* a-Al-La-O-N (cation ratio Al:La = 54:46, N/(N+O) = 0.38): r2SCAN (remark: a learned potential made the glass) static k value 19.1
* a-SiTaZrOx (Si:Ta:Zr = 44:32:24): r2SCAN (remark: a learned potential made the glass) static k value 9.90
* a-Ge–As–Se (13 at.% Ge, 16 at.% As and 71 at.% Se): r2SCAN (remark: a learned potential made the glass) static k value 8.45
* a-GaHfTiTeOx (Ga:Hf:Ti:Te = 19:18:5:58): r2SCAN (remark: a learned potential made the glass) static k value 15.9